DFT results

Formula  Space group  Theory  Result
La4ScS7 (lanthanum scandium sulfide)  Cm, #8  r2SCAN+rVV10  avg. Bader charge (La) 1.86 e; avg. Bader charge (Sc) 1.83 e; avg. Bader charge (S) -1.32 e
Cs3Na2ScF9 (cesium sodium scandium fluoride)  P-3m1, #164  r2SCAN  avg. Bader charge (Cs) 0.92 e; avg. Bader charge (Na) 0.90 e; avg. Bader charge (Sc) 2.23 e; avg. Bader charge (F) -0.75 e
LaYZn2Ga2 intermetallic  P-3m1, #164  r2SCAN  avg. Bader charge (La) 1.40 e; avg. Bader charge (Y) 1.62 e; avg. Bader charge (Zn) -0.53 e; avg. Bader charge (Ga) -0.98 e
YNbCo4B4 (yttrium niobium cobalt boride)  P4/mmm, #123  r2SCAN  avg. Bader charge (Y) 1.75 e; avg. Bader charge (Nb) 1.59 e; avg. Bader charge (Co) -0.22 e; avg. Bader charge (B) -0.62 e
Hf4Mo2Ga3C3 (hafnium molybdenum gallium carbide)  C2/c, #15  r2SCAN  avg. Bader charge (Hf) 1.69 e; avg. Bader charge (Mo) 0.75 e; avg. Bader charge (Ga) -0.82 e; avg. Bader charge (C) -1.93 e
ScTaS4 (scandium tantalum sulfide)  C2/m, #12  r2SCAN+rVV10  avg. Bader charge (Sc) 1.84 e; avg. Bader charge (Ta) 2.23 e; avg. Bader charge (S) -1.02 e
Ti4CuAg intermetallic  P4/mmm, #123  r2SCAN  avg. Bader charge (Cu) -1.20 e; avg. Bader charge (Ag) -1.01 e
C7H9BrClNO4  P-1, #2  r2SCAN+rVV10  avg. Bader charge (C) 0.03 e; avg. Bader charge (H) 0.22 e; avg. Bader charge (O) -1.06 e; avg. Bader charge (N) -1.18 e; avg. Bader charge (Br) -0.09 e; avg. Bader charge (Cl) 3.35 e